compound & space group & theory & result \\
\hline
Yb₂AmNbO₆ & #7 & r²SCAN & states at the Fermi level 0.78 per eV per atom \\
C₁₂H₁₀Cl₂HgN₄O₂ & #13 & r²SCAN+rVV10 & electron density of states mass 4.4 m_e; effective density of conduction states at 300 K 2.3e+20 per cm³; distance to the next conduction band 0.00 eV; hole mass 9.4 m_e; hole density of states mass 6.0 m_e; effective density of valence states at 300 K 3.7e+20 per cm³ \\